Calculations on O substituting for N complexed with Mg substituting for Al in wurtzite AlN (P63mc, #186) (charge +1, spin 1/2, about Cs symmetry, nucleus: N with 4 Al at 1.88 to 1.90 Å, 2.92 Å from the atom with the most spin) with HSE06 yield a ¹⁴N Fermi contact hyperfine constant of 2.17 MHz, a dipolar hyperfine coupling T of ¹⁴N (A∥ = A_iso + 2T) of 3.33 MHz, a C_Q(¹⁴N) of 0.43 MHz, an EFG asymmetry (V_xx − V_yy)/V_zz of 0.08, an atomic spin population (Voronoi partitioning) of 0.059 electrons and a s-projected spin magnetization within the atom's PAW sphere of 0.002 electrons.